Simulation summary

r2SCAN+rVV10 run on gallium protactinium chloride GaPaCl5 (space group C2/c) finished: atomic volume = 31.5 Å3/atom
r2SCAN run on BaCa3(CO3)4 (space group R32) finished: in-plane (ab) electron effective mass = 1.4 m_e, c-axis electron effective mass = 2.7 m_e
r2SCAN run on CaU2Si2O10(OH)2·5H2O (space group P2_1) finished: electron band mass = 44.00 m_e
r2SCAN+U run on strontium iron fluoride SrFe2F6 (space group C2/m) finished: b-axis hole effective mass = 11 m_e, m_h* along a = 24 m_e
r2SCAN run on ω-phase FeCu2Al7 finished: minimum iron–aluminum bond distance d_min = 2.42 Å, minimum copper–aluminum bond distance d_min = 2.51 Å
r2SCAN run on YCu2As2O4Se2 (space group C2/m) finished: Y 4d PDOS per atom integrated over occupied states = 1.1, yttrium 4d band centre (filled states only, Fermi level at zero) = -4.71 eV, Cu 3d PDOS per atom integrated over occupied states = 9.7, copper 3d band centre (filled states only, Fermi level at zero) = -2.42 eV, As 4s PDOS per atom integrated over occupied states = 1.4, arsenic 4s band centre (filled states only, Fermi level at zero) = -8.35 eV
r2SCAN shifted to the HSE06 gap run on KBC3F5 (space group P2_1/c) finished: direct absorption onset at α = 1 μm⁻¹ = 5.30 eV, computed absorption threshold measured from the band-gap energy = 0.11 eV, direct absorption onset at α = 10 μm⁻¹ = 5.31 eV, α at 589 nm (direct transitions only) = 0.00 per μm, ideal solar cell efficiency for a 0.5 μm thick absorber with direct absorption only = 0.0 %
r2SCAN run on intermetallic Sc4PdGa2Al (space group R-3m) finished: C_abs/V of a small sphere in water (400–700 nm) = 16 μm²/μm³, C_abs/V of a small sphere in water (700–1350 nm) = 5.7 μm²/μm³
r2SCAN run on intermetallic La2Ag2Au3 (space group Cmcm) finished: real part of the dielectric function at 633 nm = -8.1, imaginary part of the relative permittivity at 633 nm = 14
r2SCAN run on intermetallic In8GaBi2 (space group Immm) finished: real part of the dielectric function at 633 nm = -34, imaginary part of the relative permittivity at 633 nm = 23
r2SCAN run on intermetallic Cu2Au6Zn (space group P4_2/mnm) finished: mean ε2 over 800–2500 nm (interband only, no Drude term) = 22
r2SCAN run on intermetallic V5WRu6 (space group P2/m) finished: largest sphere-integrated spin magnetic moment = 1.01 Bohr magnetons
r2SCAN run on CaRhAuSi2 (space group I-4m2) finished: atomic volume = 17.6 Å3/atom
r2SCAN run on ZrAgZn (space group P-6m2) finished: minimum silver–zinc bond distance d_min = 2.66 Å, nearest-neighbour Zr–Zr distance = 2.89 Å
r2SCAN run on intermetallic Hf8Sn (space group I4/mmm) (remark: metallic, and in good metals electrons carry most of the heat) finished: Pugh's ratio B/G = 2.11, longitudinal sound velocity v_L = 3.64 km s⁻¹, transverse elastic wave velocity v_t = 1.96 km s⁻¹, Debye-averaged speed of sound = 2.19 km s⁻¹, Debye temperature (Θ_D) = 232 K, minimum phonon thermal conductivity = 0.53 W m⁻¹ K⁻¹
r2SCAN run on strontium ruthenium tantalum oxide Sr2RuTaO6 (space group C2/m) finished: minimum tantalum–oxygen bond distance d_min = 1.98 Å, minimum ruthenium–oxygen bond distance d_min = 2.02 Å, minimum strontium–oxygen bond distance d_min = 2.58 Å